Simulation summary

According to r²SCAN, an additional N atom in a-Ta50C25N25 (one simulation cell, preferred (lowest-energy) site, with Ta at 2.02, 2.06, 2.12, 2.27, 2.58 Å) (remark: a most stable site has a host atom moved to another place, and a lower one may have been missed; a learned potential made the glass) has a vibrational frequency of N in the fixed host (lowest of three modes) of 372 cm⁻¹, a vibrational frequency of N in the fixed host (middle of three modes) of 492 cm⁻¹ and a vibrational frequency of N in the fixed host (highest of three modes) of 718 cm⁻¹. According to r²SCAN, an extra N atom in amorphous Ir45Ta55 (in one cell, at the most stable site, with nearby atoms Ta 2.16, Ta 2.16, Ta 2.18, Ta 2.20, Ta 2.21, Ta 2.22 Å away) (remark: a learned potential made the glass) has a vibrational frequency of N in the fixed host (lowest of three modes) of 490 cm⁻¹, a vibrational frequency of N in the fixed host (middle of three modes) of 498 cm⁻¹ and a vibrational frequency of N in the fixed host (highest of three modes) of 583 cm⁻¹. According to rev-vdW-DF2, an interstitial nitrogen impurity just beneath the (100) face of copper (nitrogen overlayer of 5.1 atoms/nm² (3 per cell), most loosely bound atom at its most stable interstitial site 2.15–4.3 Å deep, others left adsorbed) has a vibrational frequency of N in the fixed host (lowest of three modes) of 497 cm⁻¹, a vibrational frequency of N in the fixed host (middle of three modes) of 515 cm⁻¹ and a vibrational frequency of N in the fixed host (highest of three modes) of 527 cm⁻¹. According to rev-vdW-DF2, the transition state for diffusion of N into the ferromagnetic Co(0001) surface (the most weakly bound atom of an adsorbed layer of 4.2 N atoms/nm² (2 per cell), with the others left on the surface, between its most stable site on the surface and that up to 2.15 Å deep) has a vibrational frequency of N in the fixed host (lower of two modes across the path) of 743 cm⁻¹ and a vibrational frequency of N in the fixed host (higher of two modes across the path) of 810 cm⁻¹.